A Sr dopant on a Ge site in triclinic ordered GeSe0.25S0.75 (P-1) (ordered compound, not a random alloy, Wyckoff site 2i, 3 × S at d_avg = 2.44 Å) was studied in r2SCAN+rVV10, where its Sr–S nearest-neighbour bond length for charge 0 equals 2.92 angstrom and its Δr(Sr) from the lattice site, q = 0 equals 0.51 angstrom.